Simulation summary

We ran PBEsol ΔSCF on r2SCAN+rVV10 geometries on a surface Si atom (bonded to 3 O, and to O of the adsorbate; 2.0 Å below the adsorbate-free surface's top heavy atom) beside reacted HCOOH (turned into C2H5O2 (with CH3 from the slab, on Si)) on amorphous SiO2 bearing 4.1 silicon-bound CH3 groups per square nanometer (adsorbed at a surface density of 0.69 × 10¹⁴ per cm²) (remark: its lab check passed, but had no case like this; one small patch, and a learned potential made the glass; other products may be lower) and found that its Si 2p3/2 core-level binding energy (CLBE, from the surface's pre-adsorption vacuum level, aligned to one measured peak) is 107.75 eV and its EB(Si 2p3/2) − EB(substrate Si 2p3/2) is -0.09 eV.

We ran r2SCAN+rVV10 on the band of the antisymmetric Si-H stretch of SiH3 bonded to Si (2 modes per cell) at the reacting site after the step Si2H6(g) → SiH3* + SiH3* (at the two atoms of one dimer (bare Si and bare Ge)) on Si(001)-2×1 with adsorbed H on all spectator sites (lateral cell size 2.4 nm²) (remark: not checked against measurements; this method's intensities are noisy on Si and Ge, and weak ones by twofold or more; the product may have lower forms) and found that its IR intensity per cell from the dynamic dipole normal to the surface is 13 km/mol.

When the reaction Si-O + H2 → Si-H + H-O of one molecule with one Si-O bond in HfSiO4 in the amorphous state (attack at the Si of one SiO4 unit, 1.6 Å bond picked for low final-state energy, leaving O shared by 2 Si with a bridging angle of 130°) is calculated with r2SCAN+rVV10 (remark: a learned potential made the glass), the zero-point shift in the energy of the molecular precursor state at the bond (free gas and empty glass as reference) is 0.13 eV.

When a C atom (bonded to 3 H and Si; one of 4 alike) of intact adsorbed SiMe3(NHSiMe3) on bare Mo(110) slab (adsorbed at a surface density of 0.89 × 10¹⁴ per cm²) is calculated with r2SCAN on r2SCAN+rVV10 geometries (remark: the hole is probably overscreened in this small cell; a charge-transfer final state, so the main line may lie higher), the q_Bader(C) with the core hole (hole charge included) is -1.41 e and the core-hole-induced increase in the adsorbate's Bader electron count (overestimates CT) is 0.50.

When a Ga atom (bonded to 3 C, and to O of the surface) of intact adsorbed GaMe3 on hydroxylated α-Al2O3(0001), with 15.3 bridging OH per nm² (coverage 0.73 per nm²) is calculated with PBEsol ΔSCF on r2SCAN+rVV10 geometries (remark: its lab check passed, but had no case like this; its calibration, in a metal, may not carry over), the Ga 2p3/2 core-level binding energy (CLBE, from the surface's pre-adsorption vacuum level, aligned to one measured peak) is 1120.82 eV.

We ran BEEF-vdW on rescaled rev-vdW-DF2 geometries on Mo in place of one Si atom 4.2 Å below the Ru/Si-terminated CsCl-type RuSi(110) surface (remark: the same calculation in rev-vdW-DF2 missed its lab check on pure metals) and found that its E_f(Mo_Si) with respect to solid Mo and Si is 2.19 eV.

We ran HSE06 on r2SCAN geometries on an O atom (bonded to 1 In, 1 Ga and 1 Zn; 3.05 Å from the defect) at interstitial H (charge +1; as a hydroxyl; nearest metals Ga at 2.3 Å, Zn at 2.4 Å, Zn at 2.6 Å, In at 2.8 Å and In at 2.8 Å) in InGaZnO4 in the amorphous state (remark: such values missed their lab check; a learned potential made the glass; includes a lasting rearrangement of the glass) and found that its oxygen-17 quadrupolar coupling C_Q is 6.12 MHz.

When SiI(ads) on the mixed Si–Ti termination of C54-TiSi2(131) (unit cell edges a < b < c) is calculated with rev-vdW-DF2 (remark: the surface itself rearranges; some starts fell apart, so it may be short-lived), the shortest Si_ads–Si_surf distance is 2.33 Å, the shortest interfacial Si–Ti bond, adsorbate Si to surface Ti is 2.60 Å, the shortest interfacial I–Ti bond, adsorbate I to surface Ti is 2.79 Å and the Si–I bond length in the adsorbate is 2.81 Å.

We ran DD-r2SCAN on a germanium substitutional on nitrogen (GeN) in wurtzite AlN in P63mc (total spin moment of 2 μB in the +1 charge state and 1 μB in the 0 charge state) (remark: the carrier changes its orbital on the way; such barriers missed their lab check, and real ones can be far lower) and found that its nonradiative hole capture barrier in the Marcus approximation, charge state 0 before capture is 1.22 eV.

We ran r2SCAN+rVV10 on the reaction Si-F + HCl → Si-Cl + HF of one molecule with one Si-F bond in amorphous fluorinated silicon oxide (SiOF) with 7 at.% fluorine (simulation cell Si36F8O68) (at the bond giving the lowest saddle point located) (remark: barely checked against measurements; the glass is a bond-switching model; probably about 0.2 eV too low, to judge by coupled cluster on molecules) and found that its activation energy Ea from the lowest-energy pre-reaction state at the bond is 1.65 eV.

When a germanium substitutional on silicon next to a vacant nitrogen site (GeSi–VN) in β-Si3N4 (charge -2, spin 1/2, on the N site with 3 Si at a mean 1.74 Å, about Cs symmetry, nucleus: N with 3 Si at 1.71 to 1.75 Å, 4.63 Å from the atom with the most spin, mean of 2 alike) is calculated with DD-PBE0 on HSE06 geometries, the ¹⁴N Fermi contact hyperfine constant is 2.22 MHz, the nitrogen-14 anisotropic hyperfine parameter (A∥ − a)/2 is 0.18 MHz, the e²Qq/h (¹⁴N) is -2.13 MHz and the atomic spin population (Voronoi partitioning) is 0.005 electrons.

When dissociative electron ionisation of an isolated MoF5(OH) molecule into MoF4(OH)⁺, atomic fluorine and 2 outgoing electrons is calculated with PBE0-D3(BJ)//ωB97X-D3(BJ) (remark: not checked against measurements; a structure keeps a stray imaginary mode), the thermodynamic energy threshold E_thr at 0 K is 12.90 eV.

When the band of the antisymmetric deformation of CH3 bonded to N (4 modes per cell) at the reacting site after the step O-H* + SiMe2(NMe2)2 → O-SiMe2(NMe2)* + HNMe2 on hydroxylated monoclinic HfO2(-111), with 2.3 terminal OH and 2.3 bridging OH per nm² (1.3 nm² cell) is calculated with r2SCAN+rVV10 (remark: not checked against measurements; the product may have lower forms), the IR intensity per cell from the dynamic dipole normal to the surface is 13 km/mol.

When the gas-phase dissociative electron attachment e⁻ + pyrazole → C3H3N2 (SMILES C1=C[N]N=C1) + H⁻ is calculated with B2GP-PLYP-D3(BJ)//ωB97X-D3(BJ) (remark: not checked against measurements), the thermodynamic energy threshold E_thr at 0 K is 4.15 eV.

When the IrH(PF3)⁻ + PF3 channel of dissociative attachment to IrH(PF3)2 in the gas phase is calculated with B2GP-PLYP-D3(BJ)//ωB97X-D3(BJ) (remark: not checked against measurements; includes a large, rough spin-orbit shift), the thermodynamic energy threshold E_thr at 0 K is -0.16 eV.

We ran r2SCAN-D4//ωB97X-D3(BJ) on gaseous SiHClBr2 (name: dibromochlorosilane) (remark: this method's mean absolute error is over its lab check's limit) and found that its vertical ionization potential is 10.42 eV.

When a neutral F atom interacting with a neutral Ti atom in vacuum (lowest state found, E(AB) − E(A) − E(B)) is calculated with scalar-relativistic ωB97M-V (remark: not checked against measurements), the V(r = 0.9 Å) is 46.76 eV, the V(r = 1 Å) is 27.44 eV, the V(r = 1.1 Å) is 14.80 eV, the V(r = 1.2 Å) is 6.402 eV, the V(r = 1.3 Å) is 0.990 eV and the V(r = 1.4 Å) is -2.315 eV.

We ran RPBE//r2SCAN+rVV10 on the reaction O(g) → O(surface) on initially bare Al(110), after adsorbing 2.2 O per nm² (0.90 nm² cell) (remark: r2SCAN+rVV10 missed its lab check) and found that its mean energy of reaction for building up this coverage from zero is -6.57 eV.

We ran ωB97X-D3(BJ) on gaseous C6H5Cl (name: chlorobenzene) and found that its Hirshfeld charge on Cl is -0.02 e, its Hirshfeld charge of the C atom with no attached H is -0.02 e and its Hirshfeld charge on each CH group is 0.00 e.

We ran PBE0-D3(BJ)//ωB97X-D3(BJ) on the gas-phase ion-pair formation e⁻ + GaMe2(OEt) → GaMe(OEt)⁺ + CH3⁻ + e⁻ (remark: not checked against measurements) and found that its thermodynamic energy threshold E_thr at 0 K is 9.58 eV.

We ran r2SCAN on a freestanding 1.16 nm thick membrane with (100) surface orientation, made of Ta in Im-3m (7-atomic-layer film with current flowing along [001] at 300 K) (remark: not checked against measurements) and found that its ballistic Landauer conductance per unit width at μ − EF = -0.2 eV is 18.0 G₀/nm, its ballistic Landauer conductance per unit width at μ − EF = -0.1 eV is 16.9 G₀/nm, its ballistic Landauer conductance per unit width at μ − EF = +0.1 eV is 13.0 G₀/nm and its ballistic Landauer conductance per unit width at μ − EF = +0.2 eV is 12.2 G₀/nm.

When a manganese substitutional on germanium (MnGe) in zinc-blende Ge0.5Si0.5 (ordered host lattice, charge-neutral defect with 3 unpaired electron spins, N_defect = 1 x 10^20 cm^-3) is calculated with HSE06 (partly with r2SCAN force constants) + T-matrix and Boltzmann transport (remark: the same calculation in r2SCAN missed its lab check; leaves out scattering by the defect's spin or reorientation; rough, as its electronic state depends on the k-points; the real, disordered material conducts heat much less well), the LTC at 300 K with the defect modelled solely by its mass difference ΔM is 121 W/m-K and the κ_lat at 300 K with the defect modeled as a pure force-constant perturbation is 30.7 W/m-K.

When the gas-phase ligand exchange MoOCl3 + Si2H6 → MoH(O)Cl2 + SiH3SiH2Cl is calculated with CCSD(T)//ωB97X-D3(BJ) (remark: not checked against measurements), the ΔrH(298 K) is 0.6 kJ mol⁻¹.

When an interstitial O2 molecule in amorphous In2O3 (at a site beside a void where it rests at charge 0 as a triplet O2 molecule, with O bonded to no metal, and O bonded to In at 2.54 Å, Fermi level at the conduction band minimum, against O2 gas) is calculated with DD-PBE0 (remark: a learned potential made the glass; not checked against measurements, and a related check on crystals missed; without dispersion; one site in one model), the E_f (q = 0) is 1.15 eV, the E_f (q = -1) is 0.49 eV and the E_f (q = -2) is 0.34 eV.

We ran PBEsol on the Σ37 (610)[001] symmetric tilt grain boundary in CsCl-type IrAl (remark: not checked against measurements) and found that its interfacial energy of the grain boundary is 1.242 J m⁻².

When cyclo[CH2CH2CH2CHCH] adsorbed on Si-terminated hexagonal MoSi2(10-11) is calculated with optB88-vdW//rev-vdW-DF2 (remark: the same calculation in rev-vdW-DF2 missed its lab check), the adsorbate binding energy (negative = attractive) is -1.45 eV and the E_form using CH4 gas and H2 gas as references is 3.35 eV.

We ran RPBE//rev-vdW-DF2 on an adlayer of NH on Al/Ni-terminated NiAl(110) (0.94 nm² cell) (remark: not checked against measurements; lies above a mixture of thinner and denser layers in rev-vdW-DF2) and found that its average formation energy per adsorbed species at 4.3 per square nanometre, relative to NH3 and H2 in the gas phase is 0.14 eV.

We ran rev-vdW-DF2 on the RuAl(100) slab with one Ta atom substituted at the Ru site 4.3 Å below its Al-terminated surface and found that its signed vertical distance of Ta above the clean slab's top atoms is -4.33 Å, its off-site displacement of Ta is 0.03 Å, its distance from the tantalum atom to its nearest aluminum neighbor is 2.74 Å, its distance from the tantalum atom to its nearest ruthenium neighbor is 2.76 Å, its Bader charge on Ta is 0.61 e and its maximum displacement of the host atoms is 0.19 Å.

We ran r2SCAN+rVV10 on r2SCAN geometries on an added K atom in a-Zn2SiO4 (EF = E_CBM − Eg/2) (remark: not checked against measurements; a learned potential made the glass) and found that its charge state with the lowest formation energy is 1 e.

We ran r2SCAN+rVV10 on (cyclopentadienyl)tris(dimethylamido)hafnium adsorbed on a full inhibitor layer of trichloro(propyl)silane (bound by Si(nPr)Cl3 → SiC3H7Cl2* + Cl*; 2.0 per nm²), less one molecule per cell, on Cu(111) (clean surface) (lateral cell area: 1.48 nm²) (remark: not checked against measurements; the inhibitors move aside, over an unknown barrier) and found that its molecular adsorption energy (negative if bound) is -1.52 eV.

When gaseous MoCpH (name: (cyclopentadienyl)hydridomolybdenum) is calculated with ωB97M-V//ωB97X-D3(BJ) (remark: not checked against measurements; a ground state's spin is unsure), the vertical ionization potential is 6.61 eV, the adiabatic ionization energy is 6.33 eV, the vertical EA is 0.54 eV and the AEA is 0.84 eV.

We ran ωB97M-V/C-PCM//B3LYP-D4 on the acid hydrolysis of the Si–F bond in Si(SiH3)3–F (a cluster model of halogen-etched silicon) by H3O⁺ in aqueous solution (1 further explicit water, etchant at 1 mol/L, direct path with no adduct) (remark: this method missed its lab check; with so few waters the separated reactants lie too high, so the etchant seems too reactive) and found that its Gibbs free energy of association of the separated reactants into the reactant complex at 25 °C is 37.7 kJ mol⁻¹ and its free energy of the product complex with respect to the isolated reactants at 25 °C is 83.9 kJ mol⁻¹.